First-principles data

Within MACE-MPA-0 (machine-learned potential), rhombohedral Mn3Co3Ga2 in R-3m, #166 is found to have a c44 of 46.37 GPa.

Co8GeSi7 in R3 was studied in MACE-MPA-0 (machine-learned potential), where its c44 equals 122.6 GPa, its polycrystalline Poisson's ratio ν (Hill average) equals 0.281, its longitudinal sound velocity vl (polycrystalline) equals 7.655 km/s, its aggregate shear-wave velocity VS equals 4.221 km/s and its elastic Debye temperature θD equals 631.1 K.